triclinic BiI₂Br in P1; HSE06+D3(BJ); computed electronic band gap: 3.09 eV
monoclinic InGa₄Al₃As₈ in Pm, Si substitutional on Ga (site 4 of 4), substitution level 1/16; r²SCAN (remark: doubtful); substitution energy: 1.56 eV
monoclinic LiFeMoO₄Cl in P2₁/m, In substitutional on Fe, substitution level 1/4; r²SCAN; total spin moment per cell: 11 Bohr magnetons; maximum spin magnetic moment on a single atom: 3.402 Bohr magnetons
Y4NbN5 in I4, (110) surface, 5.3 Å film; GGA-PBEsol; density of states within about 0.2 eV of the Fermi energy: 0.527 states/eV per atom
monoclinic InAlS₂ in C2; PET-OMat-S (machine-learned potential) (remark: doubtful: it relaxed to a cell whose proportions differ from the given one's by over 8%); shear modulus (VRH average): 5.77 GPa; E_Hill: 14.07 GPa; ν (Hill average): 0.219; longitudinal wave speed cL in a polycrystal: 2.423 km/s; transverse elastic wave velocity in the polycrystal: 1.453 km/s; θD^el: 151.9 K
Sr3YPd8 in Cm, neutral Sr vacancy (next to 12 Pd, 3 Sr and 1 Y), 36-atom cell; HSE; density of states within about 0.4 eV of the Fermi energy: 0.313 states/eV per atom
alpha-nickel molybdate in C2/m, Pd substitutional on Ni (site 2 of 2), substitution level 1/4; GGA-PBEsol; total spin moment per cell: 8 Bohr magnetons; maximum spin magnetic moment on a single atom: 1.534 Bohr magnetons
NbWMoS6 in P3m1, Ta substituting for Nb, 1 in 4; r2SCAN+D3(BJ)-ATM (remark: doubtful: it includes the strain energy of another functional's geometry); substitution energy: -0.05 eV
monoclinic RbAgGaF₆(1 0 0) in C2, 11.5 Å thick film; GGA-PBEsol; specific surface energy: 0.24 J m-2
Ni2GaO4 in I41/amd, Ge substituting for Ga, 1 in 4; r2SCAN+rVV10; substitution energy: 0.01 eV
monoclinic Pt₂Fe₂NiSi₂ in Cm; SevenNet-0 (machine-learned potential); formation energy per atom: -0.46 eV per atom
In2AlAs3 in C2221, (110) surface, 11.3 Å film; rMS-RPBEl; electron affinity (EA): 3.57 eV